Simulation summary

Task: estimate the r2SCAN+rVV10 result for the TiN (001)/corundum-structured Al₂O₃ (0001) interface.
Answer: separation between the metal and substrate slabs 2.18 angstrom

Task: estimate the r2SCAN+rVV10 result for Pm-3m RuAl(100) on Pm-3m BaZrO3(100) (remark: this method failed a lab check: work of separation).
Answer: work of separation 3.02 J m-2

Task: estimate the r2SCAN+rVV10 with HSE06 band edges result for Fm-3m Xe(111) on P-3m1 BaMg2Sb2(0001).
Answer: valence band offset of Xe with respect to BaMg₂Sb₂ -4.13 eV and conduction band offset of Xe with respect to BaMg₂Sb₂ 1.67 eV

Measurements on the interface of SrHfO3 with Ge find a valence band offset of 3.27 eV (Ge's edge is the higher).
Q: What does r2SCAN+rVV10 with HSE06 band edges give for Pnma SrHfO3(010) on Fd-3m Ge(100)?
A: The valence band offset of SrHfO₃ with respect to Ge is -3.52 eV and the conduction band offset of SrHfO₃ with respect to Ge is 1.55 eV.

Task: estimate the r2SCAN+rVV10 result for a film of L12 NbIr₃ (100) on monoclinic B₄C (010) (remark: this method failed a lab check: work of separation).
Answer: work of separation 4.51 J m-2

Q: What does r²SCAN give for tetragonal Ti₁₀Sn₂N₅ [#139]?
A: The formation enthalpy is -1.31 eV/atom.

Q: What does r2SCAN+rVV10 give for a film of tetragonal ZnF₂ (100) on trirutile Bi₂MgO₆ (100)?
A: The work of separation is 2.05 J m-2, the closest atomic contact across the interface is 1.93 angstrom and the interface dipole barrier is 0.0950 eV.

Task: estimate the PBEsol result for orthorhombic ordered CaSn₀.₇₅Ge₀.₂₅ [#25].
Answer: formation enthalpy -0.68 eV/atom